1. O vacancy in the vicinity of the a-SiO2/a-Al2O3 interface, d = 5.2 Å from interface 1 into a-Al2O3, local coordination 4 × Al: HISS (remark: one site in one model; a metastable level in HSE06; the glass itself may hold the carrier; not converged with the cell's size; the same calculation in HSE06 missed its lab check) ε(-1/-2) − E_VBM, a-Al2O3 5.58 eV